Calculations on Rb₃AuPb₄ in Pmmn, no. 59 with r2SCAN meta-GGA yield a density of 6.41 g/cm³, an energy above competing phases of -35 meV/atom and a cohesive energy of 2.48 eV/atom.
With HSE06 hybrid DFT, we obtain for Ba₂HfZrO₆ in Fm-3m, no. 225 a volume of 14.7 Å³ per atom.
Calculations on BaRh₃O₆ in C2/m, no. 12 with r2SCAN+rVV10 (remark: the magnetic order is undecided) yield a largest atomic moment of 0.18 μB, a magnetisation of 0.08 T, a size of the spin polarisation at Fermi level of 63 % and a lead of parallel spins over the best other order of 0.0 meV per magnetic atom.
With r2SCAN+rVV10, we obtain for H₄Si₆CO₁₂ in R-3m, no. 166 a density of 1.58 g/cm³, an energy above competing phases of 36 meV/atom and a cohesive energy of 5.90 eV/atom.
Calculations on Hf₂TcOs in P4/mmm, no. 123 with r2SCAN meta-GGA yield a net moment of 0.00 μB per atom.
With r2SCAN meta-GGA, we obtain for ZnAl₂S₄ in Fd-3m, no. 227 a shear modulus of 51 GPa and a Young's modulus of 129 GPa.
With r2SCAN meta-GGA, we obtain for Eu₂NI in R-3m, no. 166 a net moment of 3.50 μB per atom.
Calculations on SrCdSiS4 in I-4 with r2SCAN+rVV10 yield a net moment of 0.00 μB per atom.
With r2SCAN meta-GGA, we obtain for RbPaS₃ in C2/m, no. 12 a net moment of 0.00 μB per atom.
Calculations on SbSCl7 in P-1 with r2SCAN+D4 yield an energy of formation of -0.65 eV per atom.
With HSE06 hybrid DFT, we obtain for ZnAl₂SiP₄ in I-4, no. 82 a calculated least direct gap of 2.02 eV.
Calculations on PdIBr in P2₁/c, no. 14 with r2SCAN+rVV10 yield an energy of formation of -0.31 eV per atom.
Calculations on Na₂LiNiH₆ in Fm-3m, no. 225 with r2SCAN meta-GGA yield a largest atomic moment of 0.52 μB, a magnetisation of 0.12 T, a size of the spin polarisation at Fermi level of 30 % and a lead of parallel spins over the best other order of 14 meV per magnetic atom.
Calculations on LiY2CuTe4 in P3m1 with r2SCAN+rVV10 yield an energy of formation of -1.27 eV per atom.
With r2SCAN+rVV10, we obtain for Ir3Te2I5 in P-1 an energy of formation of -0.19 eV per atom.
Calculations on V₃Be in Pm-3n, no. 223 with DFT (PBE) yield a calculated band gap of 0.00 eV.
With DFT (PBE), we obtain for BaAlSi in P2₁3, no. 198 a volume of 28.2 Å³ per atom.
Calculations on Th₅Sn₃ in P6₃/mcm, no. 193 with r2SCAN meta-GGA yield a density of 10.06 g/cm³, an energy above competing phases of 10 meV/atom, a cohesive energy of 5.49 eV/atom and a states at Fermi level of 0.55 per eV per atom.
Calculations on Pd₄CuGaAs in P4/mmm, no. 123 with r2SCAN meta-GGA yield a volume of 15.0 Å³ per atom.
With HSE06 hybrid DFT, we obtain for NaLiSb₄ in C2/m, no. 12 a net moment of 0.00 μB per atom.
With r2SCAN+U, we obtain for NaSrTiRuO6 in P-1 a volume of 11.6 Å³ per atom.
Calculations on K₂PdF₆ in P-3m1, no. 164 with r2SCAN meta-GGA yield an energy to give off F2 of 4.31 eV per molecule and a mass that the first step gives off as F2 of 12.7 %.
Calculations on Al(IO3)3 in P63 with r2SCAN meta-GGA yield a net moment of 0.00 μB per atom.
Calculations on LiMn₂Sn₂S₈ in C2, no. 5 with r2SCAN meta-GGA yield a density of 3.78 g/cm³, a cohesive energy of 3.68 eV/atom and a states at Fermi level of 0.09 per eV per atom.